DFT results

Calculations on the O_i^{0} defect in cubic Ca6GeO8 [Fm-3m] (30-atom cell) with B3PW91 yield a calculated widest band gap in the vicinity of the Fermi level of 4.790 eV and a calculated E_gap (HOMO-LUMO) of 4.790 eV.
With r²SCAN, we obtain for the Cu_i^{0} defect in hexagonal LuRbO2 [P63/mmc] (32-atom cell) a calculated widest band gap in the vicinity of the Fermi level of 2.822 eV and a calculated E_gap (HOMO-LUMO) of 0.000 eV.
Calculations on the Te_Sb defect (site 2 of 3) in tetragonal ordered In0.4Al0.6Sb [I-4m2] (1 in 15) with r²SCAN yield a calculated widest band gap in the vicinity of the Fermi level of 0.988 eV and a calculated E_gap (HOMO-LUMO) of 0.000 eV.
With HSE06, we obtain for the P_S defect (5-fold site) in orthorhombic AuLaS2 [Pbcm] (1 in 16) a calculated widest band gap in the vicinity of the Fermi level of 0.825 eV, a calculated E_gap (HOMO-LUMO) of 0.524 eV, a net spin magnetisation per cell of 1 μB and a max. atomic spin moment ms of 0.269 μB.